HSE06 + spin-orbit coupling predicts that p-type carriers in tetragonal Al14Ca12O33 (space group No. 82) (remark: The holes are so heavy that they may hop rather than move in bands, which the calculation assumes) has a 900 K Seebeck coefficient when doped to 1e+21 carriers per cubic centimeter of 113 μV K⁻¹.

HSE06 + spin-orbit coupling gives holes in Na2BeB2O5 (space group C2/c) (remark: The holes are so heavy that they may hop rather than move in bands, which the calculation assumes) a 900 K Seebeck coefficient when doped to 1e+18 carriers per cubic centimeter of 878 μV K⁻¹, a 900 K Seebeck coefficient when doped to 1e+19 carriers per cubic centimeter of 680 μV K⁻¹, a 900 K Seebeck coefficient when doped to 1e+20 carriers per cubic centimeter of 481 μV K⁻¹ and a 900 K Seebeck coefficient when doped to 1e+21 carriers per cubic centimeter of 282 μV K⁻¹.

HSE06 + spin-orbit coupling gives p-type carriers in orthorhombic AlCuSSe (space group No. 24) a 900 K Seebeck coefficient when doped to 1e+18 carriers per cubic centimeter of 789 μV K⁻¹, a 900 K Seebeck coefficient when doped to 1e+19 carriers per cubic centimeter of 590 μV K⁻¹, a 900 K Seebeck coefficient when doped to 1e+20 carriers per cubic centimeter of 394 μV K⁻¹ and a 900 K Seebeck coefficient when doped to 1e+21 carriers per cubic centimeter of 211 μV K⁻¹.

HSE06 + spin-orbit coupling gives electron carriers in tetragonal O19Y2Zr8 (space group No. 115) a 900 K Seebeck coefficient when doped to 1e+18 carriers per cubic centimeter of -559 μV K⁻¹, a 900 K Seebeck coefficient when doped to 1e+19 carriers per cubic centimeter of -361 μV K⁻¹ and a 900 K Seebeck coefficient when doped to 1e+20 carriers per cubic centimeter of -174 μV K⁻¹.